Computed values

| crystal | space group | method | remark | result |
|---|---|---|---|---|
| GeSi2C2Sn | P3m1 | PET-OMAD-S (machine-learned potential) | - | lowest zone-center optical phonon frequency (negative if imaginary) 78.93 cm^-1 |
| ScInN2 | C2/m | DFT-PBE | - | lowest zone-center optical phonon frequency (negative if imaginary) 118.7 cm^-1; mean electronic dielectric constant ε∞ 9.719 |
| InGa2As2Sb | P3m1 | DFT-PBEsol | - | lowest zone-center optical phonon frequency (negative if imaginary) 41.13 cm^-1 |
| AlGa2AsSb2 | P3m1 | DFT-PBEsol | - | lowest zone-center optical phonon frequency (negative if imaginary) 41.30 cm^-1 |
| Bi2Sb2Se3Te3 | Pm | PBE+D4 | - | lowest zone-center optical phonon frequency (negative if imaginary) 37.04 cm^-1 |
| intermetallic ZrTi2FeNi2 | P21/m | MACE-MPA-0 (machine-learned potential) | doubtful | lowest zone-center optical phonon frequency (negative if imaginary) 31.54 cm^-1 |
| TaSiC2 | P63mc | PET-OMat-S (machine-learned potential) | - | lowest zone-center optical phonon frequency (negative if imaginary) 50.26 cm^-1 |
| ordered Cs0.5K0.5F | P4/mmm | DFT-PBEsol | - | lowest zone-center optical phonon frequency (negative if imaginary) 10.56 cm^-1 |